Calculated properties

When platinum at an interstitial site in MgZnSe2 (P-4m2, No. 115) (ordered phase of the alloy) is calculated with HSE06 (remark: a lower state may be missing; spin-orbit coupling matters here, and is left out; less sure for a partly filled d or f shell; a charge may not be stable; the host's gap may be too narrow; this method missed its lab check), the transition level above valence band (+2/+1) is 0.51 eV, the transition level below conduction band (+2/+1) is 2.43 eV, the transition level above valence band (+1/0) is 0.70 eV and the transition level below conduction band (+1/0) is 2.24 eV. We ran r²SCAN on Ge on Al's site next to a vacancy of N in wurtzite AlN (P63mc) (net spin 1 μB at charge +1 and 0 μB at charge 0) (remark: this method missed its lab check) and found that its transition level above valence band (+1/0) is 2.89 eV and its transition level below conduction band (+1/0) is 2.01 eV. We ran r²SCAN on an iridium atom occupying a germanium lattice site in rutile GeO2 (spin magnetic moments of 2 and 1 μB in charge states +1 and 0, respectively) (remark: this method missed its lab check) and found that its transition level above valence band (+1/0) is 0.85 eV and its transition level below conduction band (+1/0) is 1.66 eV. When the chromium–gold complex (Cr_i–Au_Si) in diamond cubic Si (spin magnetic moments of 3 and 4 μB in charge states 0 and -1, respectively) is calculated with HISS (remark: this method missed its lab check), the transition level above valence band (0/-1) is 1.19 eV and the transition level below conduction band (0/-1) is 0.23 eV. Measurements on GaP (F-43m) find a defect level above the valence band of 57 meV (for Be, acceptor, Ga site, low concentration). Measurements on GaP (zincblende, F-43m) find a defect level above the valence band of 0.0566 eV (for Be, shallow acceptor, Ga site). We ran DD-RSH-CAM + a hydrogenic model with r2SCAN's band mass on a beryllium atom occupying a gallium lattice site in cubic GaP (remark: this method missed its lab check) and found that its transition level above valence band (0/-1) is 0.06 eV and its transition level below conduction band (0/-1) is 2.25 eV. When Al on Si's site next to O on C's site in 4H-SiC (P63mc) (in its lowest form at each charge) is calculated with DD-r2SCAN (remark: not checked against measurements), the transition level above valence band (0/-1) is 3.11 eV, the pressure coefficient of the transition level's height above the valence band (0/-1) is 8 meV/GPa and the pressure coefficient of the transition level's depth below the conduction band (0/-1) is -5 meV/GPa. When a nitrogen atom occupying an oxygen lattice site in cubic Y2O3 (N↑ − N↓ equivalent to 1 μB at q = +4 and 2 μB at q = +3, higher-lying local minimum at q = +3) is calculated with HSE06 (remark: it has rearranged away from the named sites; one charge is never the lowest (negative U)), the transition level above valence band (+4/+3) is 2.88 eV and the transition level below conduction band (+4/+3) is 2.77 eV. We ran DD-r2SCAN on F on O's site next to interstitial H in HfZrO4 (Pc) (on the O site with 1 Hf + 2 Zr neighbours at a mean 2.11 Å, net spin 1 μB at charge -1 and 0 μB at charge -2) (remark: one charge is never the lowest (negative U)) and found that its transition level above valence band (-1/-2) is 5.43 eV and its transition level below conduction band (-1/-2) is 0.90 eV. We ran HSE06 on the lithium–indium complex (Li_i–In_Hf) in m-HfO2 (lowest-energy structure taken separately for each charge) (remark: not checked against measurements) and found that its transition level above valence band (+1/0) is 0.33 eV, its pressure coefficient of the transition level's height above the valence band (+1/0) is -7 meV/GPa and its pressure coefficient of the transition level's depth below the conduction band (+1/0) is 7 meV/GPa. When a nickel atom occupying a silicon lattice site in zinc blende SiGe (F-43m, No. 216) (atomically ordered alloy, global-minimum geometry for each charge state q) is calculated with DD-r2SCAN (remark: the same atoms are lower as another defect; the spin is unsure; not checked against measurements), the transition level above valence band (0/-1) is 0.47 eV, the pressure coefficient of the transition level's height above the valence band (0/-1) is -3 meV/GPa and the pressure coefficient of the transition level's depth below the conduction band (0/-1) is -13 meV/GPa. We ran r²SCAN on an additional calcium atom in the amorphous La2Si2O7 matrix (average of the lowest-energy sites of the cells) (remark: not checked against measurements; a learned potential made the glass; a charge between them is left out, as it didn't stay on the guest) and found that its transition level above valence band (+2/0) is 4.08 eV. When interstitial Pt in a-SiN:H with 20 at.% H (average of the lowest-energy sites of the cells) is calculated with PBEsol on r2SCAN geometries (remark: not checked against measurements; the glass is a bond-switching model; charge or spin leaves the guest in some cells; the guest binds to a flaw of the glass in some cells; this method may prefer other sites; inside a band), the transition level above valence band (+4/+3) is -0.71 eV. When a hafnium atom occupying a carbon lattice site in Si2CN4 (Aea2, No. 41) is calculated with DD-RSH-CAM (remark: spin-orbit coupling matters here, and is left out; less sure for a partly filled d or f shell), the transition level above valence band (+1/0) is 2.91 eV and the transition level below conduction band (+1/0) is 4.55 eV. We ran DD-RSH-CAM + a hydrogenic model with r2SCAN's band mass on a selenium atom occupying a phosphorus lattice site in zinc blende AlP (remark: this method missed its lab check) and found that its transition level above valence band (+1/0) is 2.44 eV and its transition level below conduction band (+1/0) is 0.05 eV. When the vacancy–sulfur complex (V_O–S_O) in β-Ga2O3 (at O sites with 3 Ga neighbors (average 1.91 Å) and 3 Ga neighbors (average 1.87 Å), spin moment 1 μB in the +1 charge state and 0 μB in the 0 charge state, with the +1 charge state in a metastable structure) is calculated with DD-r2SCAN (remark: one charge is never the lowest (negative U)), the transition level above valence band (+1/0) is 2.77 eV and the transition level below conduction band (+1/0) is 2.77 eV. We ran HSE06 on molybdenum at an interstitial site in rhombohedral perovskite LaAlO3 (remark: a lower state may be missing; less sure for a partly filled d or f shell; r2SCAN misplaces the host's 4f levels; a charge may not be stable; the host's gap may be too narrow; this method missed its lab check) and found that its transition level above valence band (-1/-2) is 5.41 eV and its transition level below conduction band (-1/-2) is 0.07 eV. We ran dielectric-dependent range-separated hybrid r2SCAN on an adatom of Zn on free-standing monolayer 2H-MoS2 (remark: such values missed their lab check) and found that its transition level above valence band (+1/0) is 0.79 eV, its transition level below conduction band (+1/0) is 1.96 eV and its transition level relative to the vacuum level (+1/0) is -5.87 eV. When a rhenium atom occupying an aluminum lattice site in α-Al2O3 (spin magnetic moments of 2 and 1 μB in charge states 0 and -1, respectively) is calculated with DD-r2SCAN, the transition level above valence band (0/-1) is 7.17 eV and the transition level below conduction band (0/-1) is 2.98 eV. When an additional titanium atom in the amorphous Si3N4 matrix (average of the lowest-energy sites of the cells) is calculated with PBEsol on r2SCAN geometries (remark: not checked against measurements; a learned potential made the glass; the guest binds to a flaw of the glass in some cells), the transition level above valence band (+1/0) is 1.38 eV. We ran DD-RSH-CAM on a phosphorus atom occupying a silicon lattice site in Si2ON2 (Cmc21, No. 36) (remark: the host's gap may be too wide; this method missed its lab check) and found that its transition level above valence band (-1/-3) is 7.17 eV and its transition level below conduction band (-1/-3) is 0.96 eV. When a silicon atom occupying an antimony lattice site in GaAlSb2 (P-4m2, No. 115) (ordered phase of the alloy) is calculated with HSE06 + a hydrogenic model with r2SCAN's band mass (remark: spin-orbit coupling matters here, and is left out; not checked against measurements), the transition level above valence band (0/-1) is 0.02 eV and the transition level below conduction band (0/-1) is 1.07 eV. When palladium at an interstitial site in cubic La2O3 (Ia-3, No. 206) is calculated with G0W0 from r2SCAN + r2SCAN relaxation energies (remark: a lower state may be missing; less sure for a partly filled d or f shell; r2SCAN misplaces the host's 4f levels; an unsure finite-size correction; a charge may not be stable; the host's gap may be too narrow; not converged with the cell's size; not checked against measurements), the transition level above valence band (+4/+3) is 1.04 eV. When the yttrium–lanthanum complex (Y_Hf–La_Hf) in zircon-type HfSiO4 (lowest-energy structure taken separately for each charge) is calculated with DD-r2SCAN (remark: not checked against measurements), the transition level above valence band (+1/0) is 0.92 eV, the pressure coefficient of the transition level's height above the valence band (+1/0) is -2 meV/GPa and the pressure coefficient of the transition level's depth below the conduction band (+1/0) is 27 meV/GPa. When the silicon–magnesium complex (Si_N–Mg_Si) in β-Si3N4 (N sublattice position coordinated by 3 Si atoms, mean separation 1.74 Å, total spin magnetization 1 μB (charge state +2), 0 μB (charge state +1), metastable state of the +1 defect) is calculated with HSE06 (remark: it has rearranged away from the named sites), the transition level above valence band (+2/+1) is 3.11 eV and the transition level below conduction band (+2/+1) is 2.66 eV.